Calculated properties

[rSCAN] trigonal Ag3In (space group P-3m1) (remark: doubtful: it includes the strain energy of another functional's geometry): energy of formation = 0.0 eV/atom
[r2SCAN+rVV10] ZrPtSe4 (space group P2/m), at 8 GPa: computed band gap = 0.0 eV
[DFT (PBE)] monoclinic Fe2CoCu (space group P2/m), (001) biaxial strain, ε_∥ = +3.6%, ε_⊥ = 0: density of states within about 0.2 eV of the Fermi level = 0.952 states/eV per atom, mean Fermi velocity = 2.781 10⁵ m/s, spin polarisation near the Fermi level = -62.71 %, largest spin moment on one atom = 2.666 μB, energy relative to the unstrained cell = 32.63 meV/atom, mean in-plane stress, positive in tension = 11.41 GPa
[hybrid DFT (HSE06)] HfTi2VO8 (space group P2), -0.8% biaxial strain in the (010) plane: largest spin moment on one atom = 0.765 μB
[DFT (PBE)] GaAsP2, sheet, uniaxial Δa/a_0 = -0.75%, with a the shortest lattice vector (remark: doubtful): ionization energy = 5.4 eV
[DFT-LDA] orthorhombic ordered Ge0.5Si0.5O2 (space group Cmmm), -1.5% biaxial strain parallel to (001) (remark: without LO-TO splitting): top optical phonon = 926 cm-1
[DFT (PBE)] EuGe2-type CaSi2 (space group P-3m1): energy of formation = -0.4 eV/atom; vs experiment: CaSi2 (C12, R-3m): formation enthalpy -151 kJ/mol (298 K)
[MACE-MPA-0 (machine-learned potential)] YCu2InO4 (space group C2/m): volume = 15 Å³/atom
[PBE+D3(BJ)] hexagonal ZnSiN2 (space group P-6m2): volume = 12 Å³/atom
[PET-OMat-S (machine-learned potential)] orthorhombic FePt2Mn (space group Pmmm), under uniaxial strain of -2% in the [010] direction: energy relative to the unstrained cell = 3.469 meV/atom, uniaxial stress, positive in tension = -3.862 GPa
[PET-OMat-S+D3(BJ) (machine-learned potential)] monoclinic ordered Ta0.5Nb0.5SbO5 (space group Pm): volume = 14 Å³/atom
[DFT (PBEsol)] trigonal ScCu2GaO4 (space group P-3m1): energy of formation = -1.9 eV/atom